{"compound": "Sc adatom on the Al/Sc-terminated (100) surface of Cu3Au-type Al3Sc", "system": "non-reconstructed surface, lowest-γ termination", "method": "RPBE", "remark": "not checked against measurements; uses lower magnetic states in which it wasn't relaxed", "E_f,eff (300 °C, stoichiometric bulk reference) [eV]": 2.43}
{"compound": "the Al vacancy on Al-terminated θ-CuAl2(110)", "system": "top atoms shifted to the lowest form found in the cut's own cell", "method": "RPBE", "remark": "not checked against measurements", "E_f,eff (300 °C, stoichiometric bulk reference) [eV]": 0.36}
{"compound": "silicon monovacancy on the mixed iridium–silicon termination of MnP-type IrSi(010)", "system": "ideal truncation of the bulk crystal", "method": "RPBE", "remark": "not checked against measurements; the perfect crystal would probably distort at 0 K; this ideal face wouldn't be stable in equilibrium; the crystal distorts easily, so it may depend on the cell; may not be converged with the cell's size", "E_f,eff (300 °C, stoichiometric bulk reference) [eV]": 0.41}
{"compound": "orthorhombic Si2 Zr1", "space_group": "Cmcm", "system": "Si on Zr's site paired with one Zr vacancy", "method": "PBEsol", "remark": "the same calculation in r2SCAN missed its lab check on diffusion in compounds", "defect formation energy (effective), E_f^eff, for the on-stoichiometry crystal at 300 °C [eV]": 3.07}
{"compound": "orthorhombic Rh2 Si1", "space_group": "Pnma", "system": "Si on Rh's site paired with one Rh vacancy", "method": "PBEsol", "remark": "the same calculation in r2SCAN missed its lab check on diffusion in compounds", "defect formation energy (effective), E_f^eff, for the on-stoichiometry crystal at 300 °C [eV]": 3.92}
{"compound": "cubic Ni1 Si2", "space_group": "Fm-3m", "system": "Ni on Si's site paired with one Si vacancy", "method": "PBEsol", "remark": "the same calculation in r2SCAN missed its lab check on diffusion in compounds; which defect holds an off-stoichiometry is unsure", "defect formation energy (effective), E_f^eff, for the on-stoichiometry crystal at 300 °C [eV]": 1.76}
{"compound": "Si atom adsorbed on the Nb/Si-terminated (11-20) surface of C40 NbSi2", "system": "non-reconstructed surface, lowest-γ termination", "method": "r2SCAN", "remark": "not checked against measurements; this ideal face wouldn't be stable in equilibrium", "E_f,eff (300 °C, stoichiometric bulk reference) [eV]": -0.49}
{"compound": "Al vacancy on Ca-terminated I4/mmm Al4Ca(001)", "system": "non-reconstructed surface, lowest-γ termination", "method": "PBEsol", "remark": "not checked against measurements; this ideal face wouldn't be stable in equilibrium", "E_f,eff (300 °C, stoichiometric bulk reference) [eV]": 1.07}
{"compound": "orthorhombic Ni2 Si1", "space_group": "Pnma", "system": "interstitial nickel", "method": "r2SCAN", "remark": "not checked against measurements", "defect formation energy (effective), E_f^eff, for the on-stoichiometry crystal at 300 °C [eV]": 3.33}
{"compound": "the Pt vacancy on Si-terminated I4/mmm Pt2Si(001)", "system": "ideal cut, lowest-energy termination", "method": "PBEsol", "remark": "not checked against measurements; this ideal face wouldn't be stable in equilibrium", "E_f,eff (300 °C, stoichiometric bulk reference) [eV]": 1.05}
{"compound": "orthorhombic Ca1 Si1", "space_group": "Cmcm", "system": "interstitial calcium", "method": "RPBE", "remark": "not checked against measurements", "defect formation energy (effective), E_f^eff, for the on-stoichiometry crystal at 300 °C [eV]": 3.74}
{"compound": "the Si adatom on Lu/Si-terminated CrB-type LuSi(001)", "system": "ideal cut", "method": "RPBE", "remark": "not checked against measurements; this ideal face wouldn't be stable in equilibrium", "E_f,eff (300 °C, stoichiometric bulk reference) [eV]": -0.13}